Na8Ga2O7 (space group P21/c), Co on Ga's site, site 4e at 0.19 0.72 0.15 by r2SCAN with HSE06 band edges → number of unpaired electrons per defect of charge +1 5, number of unpaired electrons per defect of charge 0 4, number of unpaired electrons per defect of charge -1 3
calcium ferrite-type SrIn<sub>2</sub>O<sub>4</sub>, substitutional nitrogen impurity at the oxygen site, 4c site (0.29, 0.25, 0.83) by r2SCAN with HSE06 band edges (remark: further charges may be stable) → number of unpaired electrons per defect of charge +1 2, number of unpaired electrons per defect of charge 0 1, number of unpaired electrons per defect of charge -1 0.00
Sr<sub>3</sub>AlAs<sub>3</sub> (space group Cmce, no. 64), substitutional cobalt impurity at the aluminum site by r2SCAN+rVV10 with HSE06 band edges → number of unpaired electrons per defect of charge 0 4, number of unpaired electrons per defect of charge -1 3
Zr<sub>3</sub>GeO<sub>8</sub> (space group I-42m, no. 121), substitutional chlorine impurity at the oxygen site, Wyckoff site 8i, x = 0.21, y = 0.21, z = 0.41 by r2SCAN with HSE06 band edges (remark: further charges may be stable) → number of unpaired electrons per defect of charge +1 0.00, number of unpaired electrons per defect of charge 0 1
Ti<sub>3</sub>Sn<sub>7</sub>O<sub>20</sub> (space group Cmmm, no. 65), substitutional aluminum impurity at the titanium site, Wyckoff site 2a, x = 0, y = 0, z = 0 by r2SCAN with HSE06 band edges (remark: further charges may be stable) → number of unpaired electrons per defect of charge 0 1, number of unpaired electrons per defect of charge -1 0.00
BiSb3O9 (space group P21/m), F on O's site, site 2e at 0.11 0.25 0.99 by r2SCAN with HSE06 band edges (remark: further charges may be stable) → number of unpaired electrons per defect of charge +1 0.00, number of unpaired electrons per defect of charge 0 1
α-Si<sub>3</sub>N<sub>4</sub>, substitutional zinc impurity at the silicon site, 6c site (0.09, 0.83, 0.29) by r2SCAN with HSE06 band edges (remark: further charges may be stable) → number of unpaired electrons per defect of charge -1 1, number of unpaired electrons per defect of charge -2 0.00
MoSeS (space group P-6m2, no. 187), sulfur on the molybdenum site, Wyckoff position 1d (1/3, 2/3, 0.5) by r2SCAN+rVV10 with HSE06 band edges → number of unpaired electrons per defect of charge +1 1, number of unpaired electrons per defect of charge 0 0.00, number of unpaired electrons per defect of charge -1 1
LiNbCl<sub>6</sub> (space group R-3, no. 148), lithium-site vacancy by r2SCAN+rVV10 with HSE06 band edges (remark: The perfect crystal gains by a distortion that a defect or a carrier set off in another calculation, so it is probably unstable at 0 K, and these numbers are for the undistorted form) → number of unpaired electrons per defect of charge +1 0.00, number of unpaired electrons per defect of charge 0 1, number of unpaired electrons per defect of charge -1 0.00
pyrite-type MgTe<sub>2</sub>, substitutional oxygen impurity at the tellurium site by r2SCAN+rVV10 with HSE06 band edges → number of unpaired electrons per defect of charge 0 0.00, number of unpaired electrons per defect of charge -1 1, number of unpaired electrons per defect of charge -2 0.00
Ba<sub>2</sub>GeO<sub>4</sub> (space group P2<sub>1</sub>/c, no. 14), substitutional nitrogen impurity at the oxygen site, atomic position 4e: 0.23, 0.18, 0.93 by r2SCAN with HSE06 band edges → number of unpaired electrons per defect of charge +3 2, number of unpaired electrons per defect of charge +2 1, number of unpaired electrons per defect of charge +1 0.00, number of unpaired electrons per defect of charge 0 1, number of unpaired electrons per defect of charge -1 0.00
ordered In<sub>0.75</sub>Al<sub>0.25</sub>Sb (space group P-43m, no. 215), antimony on the aluminum site by r2SCAN+rVV10 with HSE06 band edges → number of unpaired electrons per defect of charge +2 0.00, number of unpaired electrons per defect of charge +1 1, number of unpaired electrons per defect of charge 0 0.00
Ga4SiO8 (space group C2/m), interstitial O by r2SCAN with HSE06 band edges → number of unpaired electrons per defect of charge +1 1, number of unpaired electrons per defect of charge 0 0.00, number of unpaired electrons per defect of charge -2 0.00
YTa<sub>3</sub>O<sub>9</sub> (space group P2<sub>1</sub>/m, no. 11), oxygen-site vacancy, atomic position 2e: 0.1, 0.25, 0.98 by r2SCAN with HSE06 band edges (remark: further charges may be stable; By its imaginary polar vibration the perfect crystal would distort at 0 K, and these numbers are for the undistorted form) → number of unpaired electrons per defect of charge +2 0.00, number of unpaired electrons per defect of charge +1 1
InGeO<sub>3</sub> (space group P-31m, no. 162), indium-site vacancy by r2SCAN with HSE06 band edges (remark: further charges may be stable) → number of unpaired electrons per defect of charge 0 1, number of unpaired electrons per defect of charge -1 0.00, number of unpaired electrons per defect of charge -3 0.00
AgZn<sub>2</sub>GaSe<sub>4</sub> (space group I-42m, no. 121), substitutional magnesium impurity at the gallium site by r2SCAN with HSE06 band edges (remark: further charges may be stable) → number of unpaired electrons per defect of charge 0 1, number of unpaired electrons per defect of charge -1 0.00